trigonal Ba2Mg2O2SeTe (P3m1) by SOGGA => mean electron effective mass 0.26 m_e
Mg4ZnCdSe6 (C2/m) by vdW-DF2 => mean electron effective mass 0.11 m_e
rhombohedral MgZnO2 (R3m), +2% biaxial strain in the (0001) plane, other dimensions held by DFT-LDA => mean electron effective mass 0.24 m_e
cubic Cs2PbZnF6 (Fm-3m) by TASK => mean electron effective mass 0.93 m_e
monoclinic Rb2HOCl (P21/m) by mTASK => mean electron effective mass 0.50 m_e
monoclinic Rb2Ra2O3 (C2/m) by DFT (PBEsol) => mean electron effective mass 0.34 m_e
monoclinic BaYAuTe3 (P21/m) by DFT (r2SCAN) => mean electron effective mass 0.39 m_e
orthorhombic Li2SiSSe2 (Cmc21) by HLE16 => mean electron effective mass 1.27 m_e